Computed values

MACE-MPA-0 (machine-learned potential) predicts that Cu4NbHf3 (P4/mmm, #123) (remark: without LO-TO splitting) has a top zone-centre optical mode of 153 cm⁻¹.
DFT-HSE06 predicts that TiCdRb2O4 (I-4, #82) has an atomic volume of 19.0 Å³/atom.